Computed values

iron chromium sulfide (FeCr2S4) [C2/m, #12], at a pressure of 12 GPa; PBEsol+DMFT; largest lasting moment of a d shell in the paramagnet 0.442 μB; largest instantaneous moment of a d shell 1.971 μB; mass enhancement of the quasiparticles 1.462
Y4SnN2S [P-6m2, #187]; r²SCAN; density of states within about 0.2 eV of the Fermi level 0.302 states/eV per atom
LuAgS2 [C2, #5]; GGA-PBEsol (remark: without LO-TO splitting); highest zone-center phonon frequency 297 cm⁻¹
Rb3YBr6 [R-3, #148]; AM05 (remark: doubtful: it includes the strain energy of another functional's geometry); formation energy -1.89 eV per atom
Cu2PtIn [I4/mmm, #139]; GGA-PBEsol; bulk modulus 163 GPa
LaBiRuAlO6 [R3, #146], at a pressure of 6 GPa; r²SCAN (remark: without LO-TO splitting); highest zone-center phonon frequency 752 cm⁻¹
zinc silicon nitride (ZnSiN2) [R3m, #160]; r2SCAN+D3(BJ); calculated smallest direct gap 1.193 eV
rhodium (Rh) [P63/mmc, #194], -1% equibiaxial strain in (0001); HSE; density of states within about 0.2 eV of the Fermi level 1.083 states/eV per atom; mean Fermi velocity 4.862 10⁵ m/s
In3GaAlAs5 [Imm2]; HSE; calculated band gap 0.88 eV
Zn2LaInSi [I4mm, #107]; SCAN; density of states within about 0.2 eV of the Fermi level 0.312 states/eV per atom
TlInTe2 [I-4m2], on the lattice of CsInTe2; GW (G₀W₀@HSE06); calculated band gap 1.25 eV [measured: unstrained TlInTe2 (I4/mcm): band gap 0.86 eV (indirect)]
ordered CSi0.25Ge0.75 [R3m, #160]; r²SCAN; density of states within about 0.2 eV of the Fermi level 0.159 states/eV per atom
Cs2KIrBr6 [Fm-3m, #225]; PET-OMAD-S (machine-learned potential); bulk modulus 18 GPa
Si6GeCSn4 [C2]; r²SCAN; formation energy 0.29 eV per atom
Sc3Mn2Pd [P4/mmm]; SevenNet-0 (machine-learned potential) (remark: doubtful: it relaxed to a cell whose proportions differ from the given one's by over 8%); shear modulus (Hill average) 21.87 GPa; Young's modulus (Hill average) 60.31 GPa; elastic constant C11 113.5 GPa; elastic constant C12 64.32 GPa; elastic constant C13 69.70 GPa; elastic constant C33 113.4 GPa
GaAl2B2P5 [R3m]; r²SCAN (remark: without LO-TO splitting); highest zone-center phonon frequency 760 cm⁻¹
Pb2SnSSe2 [P-3m1]; BEEF-vdW (remark: without LO-TO splitting); highest zone-center phonon frequency 193 cm⁻¹
half-Heusler TaFeSb, +0.8% equibiaxial strain in (111); PBEsol+DMFT; largest lasting moment of a d shell in the paramagnet 0.000 μB; largest instantaneous moment of a d shell 1.648 μB
lutetium arsenate (LuAsO4) [I41/a, #88]; r2SCAN+D3(BJ); calculated smallest direct gap 4.606 eV
CaGaAlSe2S2 [P21, #4], -1.6% equibiaxial strain in (010); r²SCAN; strain normal to the (010) plane 0.857 %
Ba2Cu3S5 [Cmmm, #65], +2% equibiaxial strain in (001); r²SCAN; lowest optical phonon at the zone centre (negative if imaginary) 19.65 cm⁻¹
LaCoAs [I41md, #109], lattice fixed to that of LaRhAs; LDA; density of states within about 0.2 eV of the Fermi level 1.066 states/eV per atom; spin polarisation near the Fermi level -14.83 %; largest spin moment on one atom 0.219 μB
Ba2AgSb [R3m, #160]; r²SCAN; formation energy -0.73 eV per atom
BaPdInAl2 [I4mm, #107]; SevenNet-l3i5 (machine-learned potential); volume 24.4 Å³ per atom